Computed values

Compound; Space group; Case; Theory; Remark; Substitution energy [eV]
tetragonal MgMo2Si2; P4/mbm, #127; Ti at the Mo position (Ti_Mo), 1 of 12 replaced; DFT-r2SCAN; -; -0.4
monoclinic Cd2Zn3S2Te3; Cm, #8; In at the Cd position (In_Cd) (next to 4 Te), 1 of 6 replaced; DFT-r2SCAN; doubtful; 0.9
tetragonal Ru2Al3; I4/mmm, #139; Ta at the Ru position (Ta_Ru), 1 of 10 replaced; optB86b-vdW; doubtful: it includes the strain energy of another functional's geometry; 1.8
Rb2Cu2STe; Amm2; N substituting for S, 1 in 6; DFT (LDA); doubtful: it includes the strain energy of another functional's geometry; 3.5
TaSi3C4; P3m1; N substituting for C (site 3 of 4), 1 in 16; PET-OMAD-S (machine-learned potential); -; -1.2
tetragonal NbCo2Al3; P4/mmm, #123; Cd at the Al position (Cd_Al) (8-fold site), 1 of 12 replaced; DFT-PBEsol; -; 2.3
hexagonal Ni5Ge3; P63/mcm, #193; Sb at the Ge position (Sb_Ge), 1 of 12 replaced; DFT-PBEsol; -; 1.1
LaPdNi3B; P6/mmm; Mn substituting for Ni, 1 in 18; WC; doubtful: it includes the strain energy of another functional's geometry; 0.9
monoclinic TiVS3; P21/m, #11; Sb at the S position (Sb_S) (4-fold site), 1 of 18 replaced; DFT-HSE06; doubtful: it includes the strain energy of another functional's geometry; 2.5
GaAl2C; P63/mmc; Sn substituting for Al, 1 in 36; DFT-r2SCAN; doubtful; 1.8
La3IrPt; C2/m; Cu substituting for Pt, 1 in 6; DFT-r2SCAN; -; 2.5
triclinic CsHg; P-1, #2; Zn at the Hg position (Zn_Hg) (9-fold site), 1 of 16 replaced; DFT-HSE06; -; 0.8
trigonal SrGaSiH; P3m1, #156; Ge at the Ga position (Ge_Ga), 1 of 9 replaced; WC; doubtful: it includes the strain energy of another functional's geometry; 0.9
wolframite-type ScNbO4; P2/c; Hf substituting for Sc, 1 in 4; BLYP; doubtful: it includes the strain energy of another functional's geometry; 1.1
D03 Fe3Ga; Fm-3m; Ge substituting for Ga, 1 in 8; DFT-r2SCAN; -; 0.2
monoclinic CaYAgS3; C2/m, #12; Cl at the S position (Cl_S) (next to 4 Ag and 2 Y), 1 of 18 replaced; r2SCAN+D3(BJ)-ATM; -; 0.5
HfZr2Ti5N4; Pmm2; Nb substituting for Ti (site 4 of 4), 1 in 15; DFT-r2SCAN; -; 0.6
thortveitite-type indium germanate; -; Mn at the Ge position (Mn_Ge), 1 of 6 replaced; DFT-r2SCAN; -; 0.7
MgLa2GeO6; R-3; Nb substituting for La, 1 in 8; WC; doubtful: it includes the strain energy of another functional's geometry; 6.3
monoclinic YCuW2O8; P2/c, #13; Ni at the Cu position (Ni_Cu), 1 of 4 replaced; DFT-PBEsol; -; 0.6
hexagonal ZrZn3; P63/mmc, #194; Sc at the Zr position (Sc_Zr), 1 of 6 replaced; DFT (LDA); doubtful: it includes the strain energy of another functional's geometry; -0.1
Zr5InPb3; P63/mcm; Na substituting for Zr (7-fold site), 1 in 20; r2SCAN+SOC; doubtful: it includes the strain energy of another functional's geometry; 1.3
triclinic Ge7Si7C2; P1, #1; In at the Si position (In_Si) (site 2 of 7), 1 of 14 replaced; DFT-r2SCAN; doubtful; 1.1
monoclinic CdHg6Te7; Cm, #8; Br at the Te position (Br_Te) (site 6 of 7), 1 of 21 replaced; DFT-r2SCAN; doubtful; -0.2